Simulation summary

crystal, space group, theory, remark, result
tetragonal BeGaAlSe4, "I-4, no. 82", PBEsol, -, theoretical lowest direct bandgap 1.768 eV
tetragonal Fe2RuIn3, "P4/mmm, no. 123", r2SCAN, doubtful, formation energy per atom 0.2 eV per atom